DFT results

## c-Si, substitutional In impurity next to a substitutional In impurity (In_Si–In_Si), charge -1, spin 1/2, about D3d symmetry, nucleus: Si with 3 Si at 2.33 to 2.34 Å and 1 In at 2.51 Å, 2.51 Å from the atom with the most spin, mean of 6 alike
r²SCAN on HSE06 geometries results
Voronoi atomic spin population ρ: 0.030 electrons

## 4H-SiC, F incorporated on the C sublattice next to O at an interstitial site (F_C–O_i), 4H polytype, charge 0, spin 1/2, on the quasi-cubic site of C, about Cs symmetry, nucleus: Si with 4 C at 1.88 to 1.89 Å, 2.91 Å from the atom with the most spin, mean of 2 alike
r²SCAN on HSE06 geometries results
remark: probably depends on the cell's size
Voronoi atomic spin population ρ: 0.003 electrons

## baddeleyite-type HfO2, O-site vacancy (V_O), charge +1, spin 1/2, on the O site with 3 Hf at a mean 2.08 Å, about C1 symmetry, nucleus: Hf with 6 O at 2.03 to 2.22 Å, 3.44 Å from the atom with the most spin
hybrid DFT (HSE06) results
Voronoi atomic spin population ρ: 0.187 electrons
PAW-sphere s spin population of the atom: 0.002 electrons
N_p↑ − N_p↓ in the atom's PAW sphere: 0.005 electrons
N_d↑ − N_d↓ in the atom's PAW sphere: 0.081 electrons